[transition-state theory on optB88-vdW//r2SCAN+rVV10] amorphous SiO2 with 4.1 OH per nm², reaction [C6H4N3]* + Ru(EtCp)2 → EtCp* + [C6H4N3]Ru(EtCp) (Ru(EtCp)2 = bis(ethylcyclopentadienyl)ruthenium) at a full inhibitor layer of benzotriazole (bound by benzotriazole + OH* → C6H4N3* + H2O; 2.1 per nm²), less one molecule per cell,, 1.45 nm² cell, gas at 10 Pa (remark: not checked against measurements; from a constrained structure, not a true saddle; one patch of a glass that a learned potential made; the reference layer relaxed to a lower form; the slab has a lower form; with estimated vibrations): log10 of the rate constant of the reaction from the adsorbed state in s⁻¹ (250 °C) = -8.7